Relaxed structures from a DFT study of N on O's site near the interface of amorphous HfO2 on amorphous InGaZn4O7

They can include metastable forms and reference structures, such as a clean host or a free molecule. Learned potentials proposed many of the starting structures, and made any amorphous part.

A periodic cell (Ga11Hf40In11NO156Zn44, charge +5), relaxed in HSE06:
263
Lattice="11 0 0 0 11 0 0 0 26.5684" pbc="T T T"
O 1.205 0.243 0.023
O 4.339 8.491 0.082
O 0.088 6.885 0.277
O 2.976 6.267 0.633
O 6.811 8.86 0.817
Zn 7.225 6.962 0.917
O 9.71 9.186 0.875
In 1.398 2.108 0.977
Zn 5.788 1.623 1.341
O 6.176 5.371 1.266
Zn 2.934 8.144 1.381
Zn 0.201 10.327 1.359
In 8.064 10.412 1.445
O 5.031 10.793 1.538
O 1.261 4.139 1.578
Zn 10.083 7.267 1.811
Zn 4.41 5.741 1.915
O 10.812 1.248 2.17
O 7.763 1.238 2.324
O 1.681 9.269 2.322
Zn 5.651 9.063 2.445
O 5.324 3.091 2.53
Zn 3.354 10.795 2.496
O 2.562 1.53 2.657
Zn 6.893 4.162 2.656
O 8.418 6.964 2.682
Ga 9.271 2.101 2.836
O 8.854 3.875 2.753
O 4.405 7.654 2.769
Zn 1.476 5.034 3.225
O 0.224 6.538 3.399
O 3.431 5.319 3.631
O 7.095 9.774 3.578
In 3.719 2.996 3.747
Ga 0.825 8.275 3.716
Zn 0.936 1.583 3.897
O 10.261 9.179 3.971
In 8.999 5.502 4.083
Zn 8.37 8.429 4.09
O 4.072 10.326 4.272
O 1.732 3.343 4.433
Ga 3.802 7.018 4.367
O 9.947 1.664 4.592
O 7.019 4.824 4.615
Zn 5.903 10.999 4.575
O 2.284 8.132 4.867
Zn 10.081 10.75 5.011
O 5.008 1.951 5.074
O 1.302 0.081 5.416
Ga 2.78 9.881 5.427
Zn 6.342 3.264 5.479
O 9.979 4.633 5.733
O 8.35 7.166 5.67
Zn 0.863 4.037 5.934
O 4.747 7.115 5.912
Zn 9.491 2.747 6.143
Zn 6.385 6.016 6.089
O 8.867 10.444 6.421
O 1.719 5.74 6.581
O 6.101 10.998 6.56
Zn 4.687 1.42 6.909
O 7.744 2.421 6.906
O 5.298 4.319 6.87
N 0.829 6.579 6.935
Ga 1.219 0.924 7.075
O 0.326 2.523 7.099
Zn 8.323 8.721 7.058
In 9.458 6.054 7.235
Zn 3.332 7.526 7.212
O 3.346 9.496 7.174
Ga 7.723 0.569 7.3
O 1.248 7.617 7.372
Zn 5.338 9.515 7.513
O 2.94 1.13 7.737
O 7.498 5.483 7.827
Zn 3.905 4.91 7.93
O 6.749 8.438 8.247
O 9.499 7.842 8.322
O 0.869 10.682 8.429
In 6.65 3.633 8.469
O 5.301 2.079 8.645
O 10.446 5.02 8.735
Zn 0.586 3.508 8.879
O 3.703 6.693 8.878
Ga 2.85 10.438 8.897
O 8.047 0.178 9.048
O 2.529 4.058 9.068
O 4.762 10.284 9.303
Zn 3.393 2.355 9.392
In 6.791 6.553 9.448
O 5.381 4.916 9.95
In 10.284 8.854 9.855
Ga 0.608 0.598 10.049
O 10.732 2.158 9.978
Zn 4.158 8.252 10.107
Zn 5.415 0.975 10.246
In 6.885 9.634 10.153
Ga 10.261 5.843 10.331
O 2.419 0.806 10.414
O 7.453 3.249 10.432
O 2.521 9.218 10.361
Zn 8.285 1.494 10.498
In 3.369 5.428 10.6
O 0.322 7.262 10.673
O 8.432 6.148 10.769
O 5.944 7.821 10.767
O 10.852 10.368 11.105
O 4.301 2.314 11.222
O 8.583 8.973 11.238
O 6.852 0.366 11.363
Zn 5.729 3.604 11.457
O 10.468 4.524 11.623
Zn 8.465 4.378 11.659
Zn 1.731 8.007 11.828
Zn 10.728 2.615 11.892
O 3.592 7.045 11.952
O 2.311 4.561 12.145
O 4.987 9.695 12.078
In 3.194 10.648 12.077
Zn 9.198 10.562 12.231
Zn 2.754 2.618 12.333
O 9.114 1.572 12.371
Zn 8.21 7.411 12.373
Ga 5.062 7.971 12.676
O 1.072 1.747 12.958
Zn 0.579 5.313 13.028
O 5.145 4.177 13.222
Zn 6.129 10.992 13.182
O 6.534 7.137 13.404
O 2.028 9.482 13.374
O 8.195 4.155 13.531
O 1.166 7.068 13.501
O 4.137 0.617 13.745
Zn 0.7 10.9 13.726
Zn 3.429 5.013 13.758
O 9.383 6.685 13.767
Ga 8.355 2.338 13.942
O 10.002 9.96 13.903
O 6.614 1.813 14.005
Zn 6.514 5.202 13.99
Zn 10.572 8.093 14.232
O 2.939 3.055 14.316
O 7.11 9.744 14.355
O 10.918 4.194 14.545
O 4.461 8.349 14.508
Hf 4.858 2.399 14.779
Hf 2.438 7.889 14.916
Hf 1.108 2.621 15.011
O 9.5 1.655 15.248
Hf 9.254 5.279 15.227
Zn 4.237 10.319 15.304
O 2.939 5.98 15.363
O 1.195 0.662 15.458
Hf 6.55 7.977 15.472
Hf 8.716 10.373 15.501
O 7.266 6.008 15.592
O 0.664 8.22 15.927
O 4.963 4.049 16
O 8.11 3.838 16.146
O 8.443 8.445 16.146
O 4.723 1.081 16.278
O 2.953 9.256 16.529
O 7.544 0.623 16.56
O 1.805 3.419 16.72
O 5.703 9.373 16.8
O 10.212 10.099 16.843
O 9.798 6.131 16.924
O 5.378 6.81 16.925
Hf 1.265 10.411 17.049
Hf 3.277 4.885 17.123
Hf 8.722 2.224 17.215
Hf 6.557 4.872 17.308
Hf 10.226 8.033 17.485
Hf 5.832 0.276 17.728
O 10.196 3.653 17.974
Hf 4.396 8.117 18.037
O 1.861 0.914 18.116
O 2.925 6.589 18.235
O 10.126 1.189 18.338
O 7.184 3.003 18.279
O 4.821 4.519 18.431
Hf 0.84 2.529 18.536
O 7.637 6.004 18.636
O 0.704 9.21 18.641
O 8.866 8.738 18.895
O 4.565 10.067 18.889
O 7.408 0.386 19.03
O 0.095 6.693 19.029
O 2.273 4.076 19.094
Hf 9.5 5.236 19.105
O 5.084 1.669 19.223
Hf 9.25 10.73 19.552
O 5.511 7.605 19.687
Hf 4.185 3.462 20.03
Hf 1.686 5.854 20.064
Hf 7.604 7.779 20.16
Hf 7.132 2.136 20.275
O 8.557 3.762 20.337
O 0.59 2.239 20.509
Hf 4.324 0.164 20.552
Hf 1.159 9.164 20.564
O 10.852 4.798 20.668
O 2.351 10.731 20.661
O 8.877 1.254 20.814
O 2.588 7.707 20.757
O 8.873 6.502 20.855
O 10.717 10.512 20.992
O 5.869 3.568 21.093
O 3.541 5.168 21.103
O 3.391 1.961 21.194
O 8.24 9.615 21.217
O 6.113 0.652 21.422
Hf 9.895 2.857 21.519
Hf 4.637 7.435 21.582
O 4.666 9.531 21.802
Hf 1.599 1.178 21.944
O 10.907 8.043 21.897
O 6.64 8.036 22.043
O 1.341 5.917 22.224
Hf 10.123 5.994 22.381
O 5.707 5.948 22.591
Hf 6.588 10.107 22.603
O 7.847 2.615 22.714
Hf 9.86 9.895 22.811
O 10.783 1.355 22.933
O 1.714 3.216 22.932
O 1.488 9.743 22.854
Hf 6.517 4.122 22.974
Hf 2.925 4.694 23.033
O 10.221 4.063 23.129
O 8.172 5.539 23.343
O 3.53 7.163 23.296
Hf 1.519 7.718 23.284
O 8.267 10.92 23.524
O 4.579 3.533 23.639
O 8.773 8.287 23.729
O 2.433 1.002 23.826
Hf 7.001 7.136 23.951
O 5.775 0.708 24.146
O 10.917 6.804 24.197
O 6.043 8.949 24.408
Hf 0.144 2.819 24.467
Hf 7.827 1.549 24.656
Hf 4.177 1.753 24.689
O 10.747 9.682 24.695
O 2.422 5.522 24.824
Hf 1.843 10.389 24.915
O 7.17 3.587 25.022
O 2.169 8.396 25.125
Zn 8.747 4.829 25.188
O 5.588 6.133 25.21
O 9.615 1.859 25.316
Hf 3.81 7.033 25.402
Hf 9.911 8.011 25.497
O 3.742 10.905 25.612
O 1.74 3.056 25.746
O 10.506 4.388 25.699
O 8.258 6.772 25.801
Hf 5.529 10.069 26.042
Zn 5.759 4.302 26.2
O 7.153 0.403 26.325
O 4.859 2.558 26.36
Hf 1.177 5.185 26.444

A periodic cell (Ga11Hf40In11NO156Zn44, charge +5), relaxed in HSE06:
263
Lattice="11 0 0 0 11 0 0 0 26.5684" pbc="T T T"
O 1.194 0.26 0.01
O 4.345 8.498 0.074
O 0.083 6.889 0.278
O 2.977 6.275 0.629
O 6.817 8.869 0.811
Zn 7.218 6.967 0.915
O 9.709 9.193 0.869
In 1.393 2.119 0.974
Zn 5.78 1.632 1.348
O 6.174 5.373 1.267
Zn 0.2 10.335 1.346
Zn 2.938 8.154 1.372
In 8.068 10.423 1.438
O 5.031 10.8 1.536
O 1.268 4.149 1.571
Zn 10.076 7.267 1.813
Zn 4.405 5.739 1.912
O 10.8 1.258 2.165
O 7.753 1.249 2.317
O 1.68 9.284 2.303
Zn 5.662 9.076 2.436
O 5.304 3.1 2.534
Zn 3.35 10.797 2.49
O 2.553 1.531 2.653
Zn 6.876 4.165 2.667
O 8.41 6.974 2.686
O 4.421 7.662 2.748
Ga 9.259 2.113 2.833
O 8.838 3.886 2.761
Zn 1.473 5.05 3.217
O 0.224 6.551 3.391
O 3.427 5.338 3.637
O 7.096 9.787 3.579
In 3.697 3.004 3.749
Ga 0.823 8.288 3.703
Zn 0.923 1.579 3.886
O 10.257 9.192 3.955
In 8.972 5.512 4.092
Zn 8.367 8.439 4.093
O 4.068 10.353 4.276
O 1.699 3.349 4.412
Ga 3.826 7.044 4.351
Zn 5.898 0.005 4.575
O 9.93 1.673 4.59
O 6.995 4.831 4.625
O 2.31 8.162 4.813
Zn 10.066 10.757 5
O 4.978 1.973 5.09
O 1.288 0.083 5.417
Ga 2.772 9.892 5.42
Zn 6.308 3.285 5.507
O 9.929 4.626 5.747
O 8.343 7.171 5.677
Zn 0.771 3.989 5.904
O 4.783 7.15 5.89
Zn 9.442 2.73 6.149
Zn 6.388 6.027 6.108
O 8.848 10.457 6.409
O 6.081 0.009 6.559
O 0.566 6.989 6.614
O 1.952 5.374 6.718
N 1.678 6.613 6.826
Zn 4.662 1.428 6.918
O 7.707 2.426 6.922
O 5.279 4.333 6.909
Ga 1.192 0.908 7.085
O 0.282 2.495 7.112
Zn 8.335 8.731 7.064
In 9.442 6.059 7.249
O 3.308 9.492 7.18
Ga 7.705 0.575 7.301
Zn 3.45 7.571 7.26
Zn 5.345 9.537 7.528
O 2.916 1.12 7.745
Zn 3.759 4.861 7.834
O 7.491 5.483 7.843
O 6.755 8.439 8.247
O 9.538 7.864 8.311
O 0.85 10.667 8.445
In 6.604 3.645 8.503
O 5.284 2.063 8.663
O 10.519 5.071 8.704
Zn 0.584 3.504 8.883
O 3.767 6.668 8.887
Ga 2.839 10.44 8.911
O 8.047 0.17 9.042
O 2.529 4.023 9.136
O 4.755 10.278 9.303
Zn 3.401 2.333 9.431
In 6.772 6.544 9.464
In 10.295 8.864 9.869
O 10.711 2.158 9.98
O 5.429 4.9 10.036
Ga 0.599 0.603 10.06
Zn 4.158 8.252 10.13
In 6.906 9.625 10.151
Zn 5.433 0.953 10.258
Ga 10.284 5.852 10.318
O 2.411 0.804 10.424
O 7.469 3.228 10.437
O 2.516 9.215 10.359
Zn 8.313 1.487 10.49
In 3.422 5.407 10.608
O 0.334 7.274 10.678
O 8.45 6.148 10.752
O 5.957 7.832 10.778
O 10.848 10.381 11.125
O 8.596 8.966 11.242
O 4.322 2.271 11.264
O 6.88 0.349 11.37
Zn 5.76 3.558 11.506
Zn 8.479 4.38 11.646
O 10.486 4.527 11.606
Zn 1.744 8.002 11.835
Zn 10.73 2.618 11.9
O 3.604 7.054 11.939
O 4.981 9.702 12.079
In 3.193 10.661 12.095
O 2.336 4.566 12.16
Zn 9.183 10.564 12.243
Zn 2.76 2.626 12.345
O 9.121 1.575 12.381
Zn 8.218 7.401 12.369
Ga 5.067 7.977 12.683
O 1.079 1.747 12.959
Zn 0.594 5.309 13.022
Zn 6.131 10.992 13.187
O 5.149 4.166 13.251
O 6.541 7.139 13.405
O 2.028 9.48 13.376
O 8.2 4.159 13.52
O 1.173 7.064 13.508
Zn 0.695 10.898 13.722
O 4.145 0.607 13.77
Zn 3.435 5.005 13.781
O 9.387 6.684 13.767
Ga 8.359 2.343 13.947
O 10 9.957 13.908
O 6.617 1.816 14.002
Zn 6.523 5.207 13.987
Zn 10.576 8.091 14.232
O 2.94 3.046 14.33
O 7.113 9.744 14.358
O 10.92 4.191 14.536
O 4.463 8.342 14.511
Hf 4.861 2.399 14.79
Hf 2.44 7.889 14.923
Hf 1.104 2.615 15.016
Hf 9.258 5.277 15.225
O 9.508 1.66 15.252
Zn 4.246 10.316 15.323
O 2.939 5.981 15.376
O 1.194 0.655 15.457
Hf 6.554 7.977 15.475
Hf 8.719 10.373 15.505
O 7.27 6.008 15.593
O 0.665 8.224 15.93
O 4.96 4.048 16.014
O 8.109 3.835 16.14
O 8.444 8.446 16.151
O 4.726 1.088 16.295
O 2.956 9.254 16.537
O 7.546 0.627 16.558
O 1.799 3.419 16.723
O 5.702 9.378 16.797
O 10.212 10.1 16.849
O 9.803 6.132 16.921
O 5.387 6.815 16.929
Hf 3.277 4.881 17.132
Hf 1.265 10.411 17.052
Hf 8.724 2.226 17.219
Hf 6.559 4.873 17.31
Hf 10.228 8.033 17.488
Hf 5.838 0.279 17.734
O 10.197 3.655 17.975
Hf 4.399 8.117 18.04
O 1.864 0.915 18.115
O 2.928 6.59 18.239
O 10.132 1.191 18.338
O 7.188 3.011 18.283
O 4.825 4.527 18.44
Hf 0.842 2.529 18.536
O 7.643 6.007 18.637
O 0.705 9.211 18.646
O 8.868 8.741 18.897
O 4.573 10.068 18.893
O 7.419 0.396 19.029
O 0.097 6.693 19.03
O 2.277 4.077 19.094
Hf 9.503 5.236 19.108
O 5.091 1.671 19.228
Hf 9.258 10.732 19.553
O 5.515 7.606 19.689
Hf 4.19 3.463 20.034
Hf 1.69 5.856 20.065
Hf 7.607 7.779 20.16
Hf 7.138 2.139 20.282
O 8.562 3.765 20.341
O 0.595 2.241 20.509
Hf 4.328 0.166 20.555
Hf 1.164 9.165 20.567
O 10.857 4.799 20.67
O 2.356 10.733 20.659
O 8.885 1.256 20.816
O 2.594 7.708 20.753
O 8.878 6.504 20.856
O 10.724 10.515 20.994
O 5.873 3.571 21.095
O 3.542 5.168 21.105
O 3.395 1.962 21.197
O 8.244 9.618 21.217
O 6.119 0.654 21.424
Hf 9.901 2.859 21.52
Hf 4.64 7.438 21.583
O 4.67 9.534 21.803
Hf 1.602 1.178 21.943
O 10.91 8.047 21.901
O 6.644 8.037 22.043
O 1.343 5.923 22.225
Hf 10.126 5.996 22.382
O 5.708 5.952 22.593
Hf 6.592 10.108 22.604
O 7.847 2.617 22.711
Hf 9.861 9.899 22.81
O 10.787 1.355 22.935
O 1.714 3.218 22.929
O 1.499 9.745 22.854
Hf 6.519 4.127 22.976
Hf 2.926 4.695 23.033
O 10.223 4.065 23.132
O 8.174 5.542 23.343
O 3.532 7.173 23.297
Hf 1.519 7.72 23.291
O 8.269 10.924 23.523
O 4.58 3.537 23.64
O 8.773 8.291 23.73
O 2.436 1.007 23.825
Hf 7.004 7.138 23.952
O 5.774 0.709 24.15
O 10.916 6.804 24.2
O 6.045 8.952 24.406
Hf 0.147 2.82 24.468
Hf 7.828 1.552 24.655
Hf 4.177 1.759 24.691
O 10.751 9.682 24.691
O 2.421 5.532 24.82
Hf 1.845 10.393 24.913
O 7.172 3.59 25.021
O 2.168 8.4 25.131
Zn 8.749 4.832 25.189
O 5.592 6.135 25.211
O 9.616 1.862 25.315
Hf 3.815 7.039 25.4
Hf 9.909 8.015 25.498
O 3.74 10.912 25.616
O 1.746 3.064 25.742
O 10.508 4.388 25.702
O 8.257 6.774 25.802
Hf 5.532 10.078 26.035
Zn 5.762 4.306 26.2
O 7.159 0.405 26.319
O 4.864 2.562 26.362
Hf 1.176 5.195 26.438

A periodic cell (Ga11Hf40In11NO156Zn44, charge +4, net moment 1 μB), relaxed in HSE06:
263
Lattice="11 0 0 0 11 0 0 0 26.5684" pbc="T T T"
O 1.199 0.218 0.03
O 4.312 8.465 0.114
O 0.084 6.876 0.268
O 2.97 6.239 0.64
Zn 7.24 6.939 0.942
O 6.782 8.826 0.857
O 9.696 9.175 0.868
In 1.405 2.081 0.994
O 6.188 5.348 1.281
Zn 5.773 1.591 1.363
Zn 2.93 8.1 1.442
Zn 0.195 10.311 1.387
In 8.039 10.376 1.479
O 1.236 4.113 1.586
O 5.011 10.759 1.573
Zn 10.089 7.268 1.811
Zn 4.428 5.742 1.936
O 10.826 1.222 2.186
O 7.779 1.21 2.34
O 1.668 9.245 2.34
Zn 5.611 8.999 2.502
O 5.354 3.055 2.551
Zn 3.336 10.763 2.558
O 2.574 1.518 2.672
Zn 6.916 4.139 2.683
O 8.431 6.94 2.69
O 8.886 3.85 2.758
O 4.346 7.607 2.848
Ga 9.286 2.071 2.86
Zn 1.49 4.973 3.253
O 0.226 6.497 3.38
O 3.469 5.238 3.596
O 7.079 9.738 3.58
Ga 0.813 8.237 3.736
In 3.744 2.97 3.778
Zn 0.944 1.613 3.933
O 10.251 9.162 3.938
In 9.07 5.48 4.081
Zn 8.369 8.408 4.102
O 4.054 10.305 4.331
O 1.745 3.331 4.478
Ga 3.745 6.89 4.473
O 9.965 1.648 4.611
O 7.098 4.779 4.637
Zn 5.902 10.966 4.593
O 2.246 8.086 4.89
Zn 10.143 10.721 5.029
O 5.074 1.901 5.078
O 1.301 0.042 5.425
Zn 6.445 3.193 5.495
Ga 2.77 9.8 5.477
O 8.352 7.158 5.685
O 10.102 4.704 5.757
O 4.859 7.175 5.893
Zn 1.074 4.349 6
Zn 6.389 5.977 6.074
Zn 9.626 2.79 6.16
O 2.432 5.618 6.397
O 8.876 10.409 6.389
O 6.131 10.904 6.588
Zn 4.755 1.338 6.915
O 7.833 2.402 6.905
O 5.361 4.216 6.861
Ga 1.266 0.968 7.042
N 0.261 7.787 6.981
Zn 8.294 8.711 7.037
O 0.437 2.596 7.058
Zn 3.294 7.213 7.213
O 3.292 9.313 7.208
Ga 7.761 0.551 7.279
In 9.409 6.042 7.25
Zn 3.615 4.54 7.398
Zn 5.284 9.362 7.443
O 2.995 1.054 7.693
O 1.113 7.806 7.747
O 7.475 5.479 7.848
O 9.528 7.896 8.318
O 6.76 8.412 8.261
O 0.874 10.713 8.395
In 6.619 3.622 8.498
O 5.343 2.006 8.662
O 10.535 5.105 8.696
Zn 0.625 3.542 8.838
Ga 2.824 10.377 8.86
O 8.118 0.149 9.03
O 2.586 3.985 8.997
O 3.909 6.857 8.982
O 4.745 10.238 9.267
Zn 3.442 2.306 9.394
In 6.646 6.535 9.445
O 10.74 2.205 9.942
In 10.277 8.869 9.928
Ga 0.602 0.635 10
O 5.439 4.859 10.024
Zn 4.228 8.405 10.132
In 6.967 9.61 10.093
Zn 5.403 0.884 10.26
Ga 10.248 5.852 10.318
O 2.413 0.811 10.374
O 7.476 3.213 10.435
In 3.425 5.441 10.423
O 2.491 9.228 10.428
Zn 8.296 1.474 10.473
O 8.41 6.151 10.723
O 0.308 7.267 10.702
O 6.003 7.859 10.844
O 10.83 10.444 11.093
O 4.332 2.243 11.247
O 8.611 8.97 11.268
O 6.88 0.303 11.351
Zn 5.751 3.544 11.491
Zn 8.446 4.391 11.639
O 10.448 4.531 11.609
Zn 1.794 7.946 11.82
Zn 10.732 2.619 11.865
O 2.312 4.579 11.985
O 3.637 6.913 12.108
O 4.897 9.71 12.077
In 3.116 10.693 12.09
Zn 9.177 10.59 12.241
Zn 2.757 2.676 12.289
Zn 8.173 7.386 12.347
O 9.112 1.592 12.359
Ga 5.062 7.99 12.69
O 1.086 1.763 12.941
Zn 0.6 5.31 12.979
O 5.15 4.177 13.229
Zn 6.091 10.986 13.162
O 6.527 7.153 13.438
O 2.005 9.499 13.421
O 8.187 4.17 13.524
Zn 3.465 5.209 13.542
O 1.164 7.065 13.488
O 4.099 0.648 13.746
Zn 0.677 10.935 13.75
O 9.367 6.7 13.757
Ga 8.331 2.347 13.916
O 9.992 9.973 13.902
O 6.586 1.823 13.955
Zn 6.506 5.215 14.001
Zn 10.573 8.103 14.198
O 2.943 3.141 14.263
O 7.086 9.767 14.36
O 10.927 4.213 14.525
O 4.467 8.401 14.532
Hf 4.837 2.44 14.739
Hf 2.435 7.915 14.91
Hf 1.157 2.677 14.986
O 9.441 1.637 15.231
Hf 9.254 5.295 15.21
O 2.972 6 15.303
Zn 4.208 10.353 15.288
O 1.182 0.721 15.47
Hf 6.538 7.989 15.483
Hf 8.697 10.389 15.493
O 7.267 6.02 15.604
O 0.654 8.221 15.915
O 4.988 4.057 15.999
O 8.116 3.851 16.141
O 8.434 8.461 16.148
O 4.725 1.101 16.256
O 2.938 9.284 16.532
O 7.527 0.626 16.573
O 1.833 3.456 16.715
O 5.708 9.373 16.834
O 10.207 10.112 16.828
O 9.795 6.143 16.914
O 5.351 6.809 16.919
Hf 1.252 10.439 17.045
Hf 3.302 4.928 17.065
Hf 8.717 2.23 17.198
Hf 6.557 4.875 17.303
Hf 10.218 8.047 17.471
Hf 5.81 0.29 17.72
O 10.194 3.665 17.968
Hf 4.385 8.133 18.037
O 1.854 0.935 18.12
O 2.913 6.603 18.215
O 10.11 1.198 18.335
O 7.178 3.005 18.27
O 4.813 4.537 18.423
Hf 0.838 2.553 18.537
O 7.631 6.015 18.634
O 0.699 9.227 18.634
O 8.862 8.745 18.897
O 4.531 10.085 18.889
O 7.38 0.381 19.038
O 0.085 6.704 19.025
O 2.256 4.081 19.116
Hf 9.491 5.247 19.099
O 5.07 1.683 19.221
Hf 9.23 10.74 19.547
O 5.5 7.617 19.69
Hf 4.173 3.482 20.017
Hf 1.674 5.861 20.059
Hf 7.593 7.792 20.163
Hf 7.115 2.141 20.266
O 8.545 3.767 20.331
O 0.57 2.246 20.506
Hf 4.308 0.176 20.553
Hf 1.145 9.177 20.561
O 10.837 4.809 20.663
O 2.333 10.747 20.67
O 8.858 1.259 20.813
O 2.574 7.716 20.759
O 8.856 6.508 20.857
O 10.691 10.508 20.99
O 5.858 3.572 21.093
O 3.542 5.189 21.101
O 3.379 1.98 21.187
O 8.218 9.618 21.219
O 6.099 0.657 21.42
Hf 9.875 2.86 21.52
Hf 4.625 7.432 21.584
O 4.648 9.537 21.805
Hf 1.592 1.202 21.949
O 10.895 8.042 21.888
O 6.621 8.04 22.053
O 1.332 5.915 22.219
Hf 10.109 5.997 22.38
O 5.698 5.946 22.596
Hf 6.566 10.116 22.612
O 7.843 2.619 22.723
Hf 9.845 9.886 22.811
O 10.775 1.364 22.933
O 1.709 3.218 22.939
O 1.47 9.739 22.852
Hf 6.505 4.117 22.979
Hf 2.922 4.7 23.034
O 10.213 4.068 23.126
O 8.158 5.538 23.348
O 3.518 7.145 23.298
Hf 1.51 7.717 23.275
O 8.257 10.918 23.528
O 4.568 3.531 23.644
O 8.761 8.282 23.729
O 2.432 0.995 23.826
Hf 6.983 7.135 23.959
O 5.773 0.726 24.124
O 10.908 6.808 24.188
O 6.031 8.951 24.427
Hf 0.128 2.822 24.474
Hf 7.808 1.538 24.67
Hf 4.176 1.745 24.693
O 10.736 9.678 24.694
O 2.408 5.505 24.831
Hf 1.836 10.382 24.918
O 7.158 3.581 25.03
O 2.166 8.39 25.114
Zn 8.733 4.827 25.19
O 5.572 6.128 25.218
O 9.601 1.855 25.317
Hf 3.788 7.018 25.418
Hf 9.904 8.007 25.5
O 3.744 10.89 25.61
O 10.493 4.391 25.697
O 1.719 3.039 25.758
O 8.247 6.771 25.804
Hf 5.508 10.035 26.089
Zn 5.753 4.288 26.221
O 7.129 0.379 26.34
O 4.851 2.542 26.37
Hf 1.17 5.165 26.462
